PBEsol predicts that a (010)-oriented Cd2ZnSeTe2 surface (Imm2, #44) (8.7 Å film) has an electron affinity of 3.98 eV.

LDA+U gives a sheet of NiO8Cl2 (R-3) (2 layers) an electron affinity of 5.45 eV.

LDA predicts that a (11-20)-oriented ordered ZnS0.6Se0.4 surface (R3m, #160) (5.8 Å film) has an electron affinity of 3.36 eV.

r2SCAN predicts that a (11-20)-oriented Ga5PAs2Sb2 surface (R3m, #160) (8.2 Å film) has an electron affinity of 3.93 eV.

PBEsol+D3(BJ) predicts that the (001) surface of rutile GeO2 (P42/mnm) (5.8 Å film) has an electron affinity of 5.73 eV.

HSE06 predicts that a sheet of Sb2SeTe2 (R-3m, #166) (3 layers) (remark: doubtful) has an electron affinity of 4.14 eV.

PBEsol gives a (11-20)-oriented AlB2P2As surface (P3m1, #156) (6.7 Å film) an electron affinity of 4.76 eV.

PBE predicts that a (11-20)-oriented AgAuCd2Sb2 surface (R3m, #160) (4.7 Å film) has an electron affinity of 3.60 eV.

PBE gives a (100)-oriented polar orthorhombic hafnia surface (Pca21, #29) (13.2 Å film) an electron affinity of 2.84 eV. Measurements on HfO2 (phase not stated) find an electron affinity of 2.7 eV.

PBE predicts that a (11-20)-oriented ordered In0.5Al0.5N surface (P3m1, #156) (9.9 Å film) has an electron affinity of 4.21 eV.

PBE+D3 gives a (110)-oriented ordered Ge0.5Si0.5O2 surface (I41md, #109) (6.5 Å film) an electron affinity of 5.55 eV.

PBE gives a (11-20)-oriented TiAlO3 surface (R-3, #148) (9.9 Å film) an electron affinity of 3.56 eV.